Simulation summary

[PBEsol] TiSi3O8 (R3m), -4.5% uniaxial strain along [1-100], other dimensions held: E(ε) − E(0) = -0.575 meV atom⁻¹, uniaxial tensile stress (negative in compression) = -2.198 GPa